Simulation summary

Within r2SCAN, the rhombohedral Cu<sub>3</sub>Pt<sub>3</sub>Co (11-20) surface (space group R3m, No. 160) (film thickness 5.3 Å) is found to have a surface energy of 2.0 J/m². the hexagonal Ru<sub>2</sub>Y (10-10) surface (space group P6<sub>3</sub>/mmc, No. 194) (film thickness 9.0 Å) was studied in r2SCAN+SOC (remark: doubtful: it includes the strain energy of another functional's geometry), where its surface energy equals 2.0 J/m².